First-principles data

elementary step CHCCHCHCHO* + * → CHCCHCHCO* + H* on Pt(111); harmonic transition-state theory on optB88-vdW//rev-vdW-DF2 (remark: the same calculation in rev-vdW-DF2 missed its lab check on barriers); log10 of the forward rate coefficient in s⁻¹ at 200 °C 9.2; log10 of the forward rate coefficient in s⁻¹ at 300 °C 9.9; log10 of the forward rate coefficient in s⁻¹ at 400 °C 10.5; log10 of the reverse reaction rate per site in s⁻¹ at unit coverages and 300 °C 3.3; log10 of the reaction probability per gas-surface collision at 300 °C 0.0
amorphous HfO2 with 6.7 OH per nm², then modified (OH replaced by F: 6.7 per nm²), recoil ejection of HfF from the surface, kick along the outward normal to the group HfF as a whole, which has 2 Hf-O and 3 Hf-F bonds to the surface and whose Hf lies 1.90 Å below the highest atom, 1.19 nm² cell at 0 K, one trajectory after a recoil of 16.91 eV, the departing fragment being the kicked atoms with any ligands that hung on them, less any that have broken away; r2SCAN molecular dynamics (remark: a learned potential made the glass); surface-normal kinetic energy of the escaping fragment at 14.26 fs 14.98 eV; surface-normal kinetic energy of the escaping fragment at 26.52 fs 11.77 eV; surface-normal kinetic energy of the escaping fragment at 42.92 fs 7.42 eV; surface-normal kinetic energy of the escaping fragment at 66.58 fs 3.77 eV; surface-normal kinetic energy of the escaping fragment at 95.23 fs 1.84 eV; surface-normal kinetic energy of the escaping fragment at 133.89 fs 1.76 eV
cubic BAs [F-43m], vanadium (V, which isn't a vacancy) on B's site, in its lowest form at each charge; HSE (remark: not checked against measurements); relaxation volume at charge -1, Fermi level at the top of the valence band 12.0 Å^3; V_rel (q = -1, EF = CBM) 13.1 Å^3; dE_f/dε_∥ ((001) biaxial strain, tension positive, charge state -1, EF = E_VBM) -166 meV/%; lowest slope of formation energy vs. tensile strain among defect orientations, uniaxial stress along [110], charge -1, Fermi level at the valence band maximum -83 meV/%; upper limit over orientations of the formation energy vs. tensile strain slope, uniaxial stress along [110], charge -1, Fermi energy at the valence band edge -80 meV/%
bulk MgCl2 [R-3m], etch reaction MgCl2(s) + 2 H2O(g) → Mg(OH)2(g) + 2 HCl(g); rev-vdW-DF2//r2SCAN+rVV10 (remark: only r2SCAN+rVV10 has a lab check's verdict); ΔE_overall per atom removed 4.05 eV
amorphous In-Ga-Zn oxide (In:Ga:Zn = 2:1:1), In atom (neighbours O at 2.07, 2.11, 2.11, 2.18 and 2.31 Å; nearest metal In at 3.27 Å; 2.18 Å from the defect) at an O vacancy (charge +2; the missing O was bonded to 3 In and 1 Zn; nearest metals In at 2.2 Å, In at 2.4 Å, In at 2.4 Å, Zn at 2.9 Å and Ga at 3.5 Å); r²SCAN (remark: such values missed their lab check, which had only other elements; a learned potential made the glass; includes a lasting rearrangement of the glass); quadrupole coupling constant C_Q of ¹¹⁵In -271 MHz; asymmetry ηQ of the quadrupole coupling tensor 0.75
*CH3CH2I → *C2H5 + *I on CH2CHCH2*-precovered Rh(111), 3.0 CH2CHCH2* nm⁻², slab area 1.01 × 10⁻¹⁴ cm² per cell; RPBE//rev-vdW-DF2 (remark: the reactant is unbound in this method, so this means little); intrinsic activation energy of the surface step, from the adsorbed reactant 0.85 eV
amorphous indium gallium zinc oxide with an atomic ratio of In:Ga:Zn = 3:2:1, O atom (bonded to 2 In and 1 Zn at 1.92 to 2.08 Å), quenched structure 7, no defects; r²SCAN (remark: such values missed their lab check; a learned potential made the glass); ¹⁷O QCC (C_Q) 6.73 MHz; asymmetry ηQ of the quadrupole coupling tensor 0.31
surface reaction Hf(NH2)I3_ads → Hf(NH)I3_ads + H_ads on HfN(100), Hf/N termination; harmonic transition-state theory on r2SCAN+rVV10//rev-vdW-DF2 (remark: the same calculation in rev-vdW-DF2 missed its lab check on barriers); log10 of the forward rate coefficient in s⁻¹ at 200 °C 0.1; log10 of the forward rate coefficient in s⁻¹ at 300 °C 2.4; log10 of the forward rate coefficient in s⁻¹ at 400 °C 4.0; log10 of the reverse reaction rate per site in s⁻¹ at unit coverages and 300 °C -3.8
cubic Al1 Sc1 [Pm-3m], vacancy-mediated Ga diffusion, on the Al sublattice, in a pair with one Al vacancy; r²SCAN; Bader atomic charge of gallium in the transition-state configuration -1.61 e; transition-state gallium magnetic moment 0 Bohr magnetons; transition-state relaxation volume 7.2 Å^3; closest Ga-Sc contact in the saddle-point configuration 2.87 angstrom; closest Ga-Al contact in the saddle-point configuration 3.27 angstrom
HCl attack on a Zr(OH)F2-OZr(OH)3 cluster representing ZrO2 with Zr–O bond rupture in aqueous medium, 3 additional explicit water molecules, 1 M preassociated etchant, incoming ligand binds to the metal first; PBE0-D3(BJ)/SMD//B3LYP-D4 (remark: this method missed its lab check; includes the metal's uptake of water; the metal may hold too few waters; forms with a further bridge, which can be much lower, were left out); Gibbs free energy of the reactant complex relative to the separated reactants at 25 °C -82.7 kJ/mol; Gibbs free energy change at 25 °C from the separated reactants to transition state 1 (Zr-Cl bond-forming step) -62.0 kJ/mol; intermediate free energy referenced to the free reactants (bond not yet broken, entering group other than water bonded to the metal, 25 °C) -99.3 kJ/mol; G(TS2) − G(separated reactants) for the Zr–O bond-breaking step at 25 °C -52.7 kJ/mol; G(product complex) − G(separated reactants) at 25 °C -70.0 kJ/mol
polar orthorhombic (Pca21) Hf0.5Zr0.5O2 with La on 12.5% of the cation sites and compensating vacancies on 3.12% of the O sites, clamped to the polar phase's (001) plane at -2% biaxial strain, in its own lowest orientation, one quasi-random Hf14Zr14La4O62 cell; r²SCAN (remark: not checked against measurements); energy relative to the monoclinic film -20.6 meV per formula unit
non-crystalline In-Zn oxide of metal composition In:Zn = 1:2, O atom (bonded to 1 In and 3 Zn; 3.40 Å from the defect) at interstitial H (charge +1; as a hydroxyl; nearest metals Zn at 2.4 Å, Zn at 2.4 Å, Zn at 2.5 Å, Zn at 2.6 Å and In at 2.8 Å); r²SCAN (remark: such values missed their lab check; a learned potential made the glass); ¹⁷O QCC (C_Q) 1.45 MHz; asymmetry ηQ of the quadrupole coupling tensor 0.83
4H-silicon carbide, H–Al complex (H(i)–Al(Si)), k configuration on the Si sublattice, M(q = -1) = 1 μ_B, M(q = -2) = 0 μ_B; r²SCAN (remark: one charge is never the lowest (negative U); the pair isn't bound at some charges; such barriers missed their lab check, and real ones can be far lower); classical electron-capture energy barrier from the crossing of the configuration-coordinate curves, initial charge -1 0.15 eV; ΔEb for e⁻ capture (Marcus), initial charge state -1 0.20 eV; ΔEb for h⁺ capture (Marcus), initial charge state -2 0.13 eV
adjacent Nb_W–Cl_S complex in free-standing monolayer 2H-WS2; r2SCAN+rVV10 (remark: not checked against measurements); formation energy when neutral (from bcc Nb, Cl2 gas, bcc W and α-S) -1.18 eV
cubic gallium antimonide [F-43m], (111)[11-2] shear with a fixed superimposed hydrostatic pressure of 8 GPa, other stresses relaxed to their hydrostatic values, stress and strain in excess of the hydrostatic preload; RPBE (remark: not checked against measurements); ideal shear strength (first maximum of the true stress) 2.66 GPa; γ_eng at τ_peak 17.5 %
CH3N(CH3)CH2CHNCH3/NiAl(100) (Al-terminated); optB88-vdW//rev-vdW-DF2 (remark: the same calculation in rev-vdW-DF2 missed its lab check); chemisorption or physisorption energy (negative if bound) -3.56 eV; formation energy taking CH4(g), NH3(g) and H2(g) as reference states 2.38 eV